| compound | case | theory | remark | result |
|---|---|---|---|---|
| adsorbate-free Mo(110) | one impact of a neutral 25 eV F atom, normally incident on a substrate at 0 K, aimed 0.1 Å off the outermost molybdenum atom, along a line 0.10 Å from top-layer molybdenum and 1.47 Å from molybdenum 2.1 Å beneath the top, when the projectile experiences its largest force | r²SCAN molecular dynamics | one trajectory, not a mean | total force on the impinging particle 122.3 eV/Å; nearest-neighbour projectile–Mo separation d$_{NN}$ 1.16 angstrom; signed depth of the projectile from the uppermost host atom (positive downward) -1.14 angstrom; projectile KE 1.92 eV |
| adsorbate-free W(100) | one impact of a neutral 8 eV He atom, incident along the normal, on a line that passes 1.86 Å from W at the top and 1.99 Å from W at the top, slab at 0 K, at the moment of the greatest force on the projectile | r²SCAN molecular dynamics | one trajectory, not a mean | total force on the impinging particle 9.7 eV/Å; nearest-neighbour projectile–W separation d$_{NN}$ 1.46 angstrom; signed depth of the projectile from the uppermost host atom (positive downward) 0.55 angstrom; projectile KE 1.37 eV |
| bare Si(100), with buckled dimers (p(2×2)) | one impact of a neutral 50 eV Ar atom, incident at 75° from the normal, on a line that passes 1.56 Å from Si at the top and 1.55 Å from Si 0.7 Å below the top, slab at 0 K, at the moment of the greatest force on the projectile | r²SCAN molecular dynamics | one trajectory, not a mean | total force on the impinging particle 11.1 eV/Å; nearest-neighbour projectile–Si separation d$_{NN}$ 1.79 angstrom; signed depth of the projectile from the uppermost host atom (positive downward) -1.60 angstrom; projectile KE 44.77 eV |
| adsorbate-free Pt(111) | one impact of a neutral 6.8 eV Xe atom, 45° off-normal incidence, aimed along a line 1.40 Å from one top-layer Pt atom and 1.12 Å from another, substrate temperature 0 K, at the instant of maximum force on the projectile | r²SCAN molecular dynamics | one trajectory, not a mean | total force on the impinging particle 8.1 eV/Å; nearest-neighbour projectile–Pt separation d$_{NN}$ 2.29 angstrom; signed depth of the projectile from the uppermost host atom (positive downward) -1.78 angstrom; projectile KE 3.43 eV |
| adsorbate-free Cu(111) | one impact of a neutral 15 eV Ar atom, incident along the normal, aimed at a point 0.1 Å from the middle of the widest gap between the top atoms, on a line that passes 1.36 Å from Cu at the top and 1.47 Å from Cu at the top, slab at 0 K, at the moment of the greatest force on the projectile | r²SCAN molecular dynamics | one trajectory, not a mean | total force on the impinging particle 18.1 eV/Å; nearest-neighbour projectile–Cu separation d$_{NN}$ 1.74 angstrom; signed depth of the projectile from the uppermost host atom (positive downward) -0.92 angstrom; projectile KE 4.07 eV |
| amorphous SiO$_2$ slab bearing 1.4 free OH groups per square nanometer | one impact of a neutral 50 eV Ar atom, incident at 75° from the normal, on a line that passes 1.57 Å from O 0.6 Å below the top and 1.87 Å from O 0.4 Å below the top, slab at 0 K, at the moment of the greatest force on the projectile | r²SCAN molecular dynamics | one trajectory, not a mean; a learned potential made the glass | total force on the impinging particle 15.9 eV/Å; nearest-neighbour projectile–O separation d$_{NN}$ 1.84 angstrom; signed depth of the projectile from the uppermost host atom (positive downward) -0.89 angstrom; projectile KE 43.17 eV |
| graphite cut parallel to the (0001) plane | one impact of a neutral 36 eV Ar atom, incident along the normal, on a line that passes 0.70 Å from C at the top and 0.72 Å from C at the top, slab at 0 K, at the moment of the greatest force on the projectile | r²SCAN molecular dynamics | one trajectory, not a mean | total force on the impinging particle 30.4 eV/Å; nearest-neighbour projectile–C separation d$_{NN}$ 1.57 angstrom; signed depth of the projectile from the uppermost host atom (positive downward) -1.14 angstrom; projectile KE 14.79 eV |